DFT results

C15H10AgN5O4 (space group P21) was studied in r2SCAN+rVV10, where its formation enthalpy equals -0.1 eV per atom.
Within DFT-r2SCAN, Nb6PtSn (space group No. 200) is found to have a net spin moment of 0.2 μB per atom.
GaHf2Mo (space group No. 123) was studied in DFT-r2SCAN, where its C_abs/V of a small sphere in water (400–700 nm) equals 9.6 μm²/μm³ and its C_abs/V of a small sphere in water (700–1350 nm) equals 5.1 μm²/μm³.
Within r2SCAN+rVV10, Dy2Rb3Te6Tm (space group No. 12) is found to have an electron effective mass me* along the b direction of 0.41 m_e, an electron effective mass along [100] of 0.41 m_e and an out-of-plane (⊥ ab) electron effective mass m* of 0.71 m_e.
AlGaGeY2 (space group No. 59) was studied in DFT-r2SCAN, where its ε′(633 nm) equals -1.1 and its imaginary part of the dielectric constant at a wavelength of 633 nm equals 16.
Within DFT-r2SCAN, ordered Mg0.25Zn0.75Rh (space group No. 166) is found to have a 4d-projected local density of states at the Fermi level per eV per rhodium atom of 0.73 and a 3d-projected local density of states at the Fermi level per eV per zinc atom of 0.025.
Within DFT-r2SCAN, Sc3CoB7 (space group Cmcm) is found to have an unscreened Drude plasma frequency ħω_p of 2.34 eV, a lowest bare plasma energy over all polarisations of 1.88 eV, a lowest plasmon energy ħω_pl of 20.38 eV, a solar-weighted absorptance of an optically thick sample of 53 %, a fraction of daylight transmitted by a 10-nm-thick film of 32 % and a spectral width of the indefinite-permittivity range of 0.00 eV.
orthorhombic DyNiO3 was studied in r2SCAN+U, where its local magnetic moment on Ni excluding 4f moments equals 1.15 Bohr magnetons.
C6H6N4S2 (space group No. 14) was studied in r2SCAN+SOC, where its VB spin splitting equals 0.00 meV, its linear-in-k valence-band spin-splitting parameter equals 0.00 eV Å, its SOC-induced conduction-band spin splitting equals 0.00 meV and its conduction-band spin-splitting constant α equals 0.00 eV Å.
Within DFT-r2SCAN, In3NpF7 (space group Cm) is found to have a distance between the nearest neptunium and fluorine atoms of 2.13 Å and a distance between the nearest indium and fluorine atoms of 2.33 Å.
Within DFT-HSE06, Mg2OS (space group No. 59) is found to have a computed direct band gap of 4.37 eV and a bandgap calculated with spin–orbit coupling (SOC) of 4.36 eV.
Within r2SCAN+rVV10, C16H14MnN8 (space group No. 14) is found to have an electron density-of-states effective mass of 4.4 m_e, an electron effective density of states (Nc) at 300 K of 2.3e+20 cm^-3, an energy separation to the next conduction band of the same spin of 0.00 eV, a mh* (DOS) of 18 m_e, a VB effective density of states at 300 K of 1.9e+21 cm^-3 and a separation of the two highest valence bands in the VBM spin channel of 0.00 eV.
ZnIn2SnSb4 (space group I-42m) was studied in r2SCAN+rVV10, where its energy offset between the first and second valence bands equals 0.00 eV.
Ge3La5Se (space group No. 193) was studied in DFT-r2SCAN, where its La 5d orbital occupancy per atom equals 2.0, its occupied La 5d band center relative to the Fermi level equals -2.14 eV, its La 4f orbital occupancy per atom equals 0.2, its occupied La 4f band center relative to the Fermi level equals -1.50 eV, its Ge 4s orbital occupancy per atom equals 1.4 and its occupied Ge 4s band center relative to the Fermi level equals -7.73 eV.
ordered In0.5Ga0.5S (space group No. 140) was studied in DFT-r2SCAN, where its bulk resistivity times mean free path along the axis where the product is largest equals 619 ×10⁻¹⁶ Ω m².
Within DFT-r2SCAN, AsPdTi (space group No. 62) is found to have an average QTAIM charge of Ti of 1.40 e, an average QTAIM charge of Pd of -0.50 e and an average QTAIM charge of As of -0.90 e.
ClPrS (space group No. 14) was studied in r2SCAN+rVV10, where its electric field gradient (EFG) Vzz at sulfur nuclei equals -0.95 ×10²¹ V/m², its ηQ(S) equals 0.96, its magnitude of the S quadrupole coupling constant equals 1.60 MHz, its maximum sulfur nuclear quadrupole resonance (NQR) frequency equals 0.914 MHz, its electric field gradient (EFG) Vzz at chlorine nuclei equals -4.55 ×10²¹ V/m² and its ηQ(Cl) equals 0.78.
Within r2SCAN+rVV10, BaHoCuTe3 (space group Cmcm) (remark: 4f levels left out) is found to have an energy above the hull (EAH) of 0.0 meV/atom, a mass per unit volume of 6.78 g/cm³ and a DFT+SOC formation energy of -1.459 eV per atom.
As3Bi4Se (space group No. 6) was studied in r2SCAN+rVV10, where its distance between the nearest bismuth and arsenic atoms equals 2.81 Å and its distance between the nearest bismuth and selenium atoms equals 2.92 Å.
Within DFT-HSE06, NbO6Sr2Zn (space group No. 12) is found to have a computed VBM–CBM gap of 0.0 eV.
Within DFT-HSE06, AlCs3Te3 (space group No. 14) is found to have a computed direct band gap of 3.14 eV, a bandgap calculated with spin–orbit coupling (SOC) of 2.94 eV and a computed minimum direct band gap with spin-orbit coupling of 2.99 eV.
FeRu5Al6 (space group Immm) was studied in DFT-r2SCAN, where its Bader volume averaged over Fe sites equals 13.9 Å³, its Bader volume averaged over Ru sites equals 22.8 Å³ and its Bader volume averaged over Al sites equals 5.3 Å³.
Within DFT-r2SCAN, Na2S4SnSr (space group No. 161) is found to have an average QTAIM charge of Na of 0.86 e, an average QTAIM charge of Sr of 1.58 e, an average QTAIM charge of Sn of 1.56 e and an average QTAIM charge of S of -1.21 e.
Within r2SCAN+rVV10, CH2HgN5 (space group P21/c) is found to have a stiffness matrix element C11 of 55.7 GPa, a stiffness matrix element C12 of 33.7 GPa, a stiffness matrix element C13 of 33.1 GPa, a stiffness matrix element C22 of 53.1 GPa, a stiffness matrix element C23 of 22.1 GPa and a stiffness matrix element C33 of 31.6 GPa.
Within DFT-r2SCAN, Ca5Ga2Zn (space group No. 140) is found to have a V/N of 29 Å3/atom.
Within r2SCAN+rVV10, Bi3La8SnTe4 (space group No. 166) is found to have an interband contribution to ε2 at 0.5 eV of 1.2, an interband contribution to ε2 at 0.75 eV of 0.57, an interband contribution to ε2 at 1 eV of 0.72, an interband contribution to ε2 at 1.25 eV of 3.5, an interband contribution to ε2 at 1.5 eV of 5.9 and an interband contribution to ε2 at 2 eV of 7.7.
AgPbPuO5 (space group C2/c) was studied in r2SCAN+U, where its V/N equals 17 Å3/atom.
AgCl5CsPm (space group No. 15) was studied in r2SCAN+rVV10 shifted to the HSE06 gap, where its refractive index n at 34° from [100] (λ = 589 nm) equals 1.72, its 589 nm refractive index for polarization 51° off the c-axis equals 1.76 and its b-axis refractive index at 589 nm equals 1.76.
Au5Cs6I (space group No. 12) was studied in DFT-r2SCAN, where its formation enthalpy equals -0.5 eV per atom.
F2NiSn2Te2 (space group No. 115) was studied in DFT-r2SCAN, where its L* equals 68, its colour parameter a* equals 0.00, its CIELAB b* equals -3 and its chroma (C*ab) equals 3.
Ba2SeS (space group R3m) was studied in DFT-HSE06, where its computed direct band gap equals 3.23 eV and its bandgap calculated with spin–orbit coupling (SOC) equals 2.94 eV.
Within DFT-r2SCAN, Ga11Hf3ZnZr (space group No. 99) is found to have a formation enthalpy of -0.4 eV per atom.